Calculated properties

DFT-r2SCAN run on tetragonal Ni5Pt3 (space group #123), (110) slab, 7.5 Å film finished: calculated energy gap = 0.0 eV
DFT-HSE06 run on triclinic Cd3Zn4MgS2Se2Te4 (space group #1) finished: formation energy = -0.8 eV/atom
WC run on hexagonal In3AgAu2Ca3 (space group #189) (remark: doubtful: it includes the strain energy of another functional's geometry) finished: formation energy = -0.6 eV/atom
DFT-r2SCAN run on trigonal Sn4Ge11Si (space group #156), Bi-on-Sn substitution (site 3 of 4), 1 in 12 finished: density of states N(E) averaged over approximately EF ± 0.4 eV = 0.175 states/eV per atom
DFT-r2SCAN run on monoclinic Mo3W2Nb2 (space group #12), (001) slab, 14.1 Å film finished: density of states N(E) averaged over approximately EF ± 0.2 eV = 0.677 states/eV per atom
r²SCAN+D3(BJ) run on monoclinic Ti2SrO5 (space group #5), neutral Ti-site vacancy (site 3 of 3), 48-atom cell finished: M_tot per cell = 0.000 μ_B, maximum local spin moment = 0.816 μ_B
DFT-HSE06 run on monoclinic AuO (space group #14), (110) slab, 7.8 Å film finished: E_vac − E_VBM = 7.1 eV
DFT-PBEsol run on monoclinic ZnLiNaSe2 (space group #12), (010) slab, 8.1 Å film finished: CBM depth below vacuum = 3.0 eV